Fe4Pt3Ni7 (P4/mmm); DFT (PBEsol); bulk modulus 229 GPa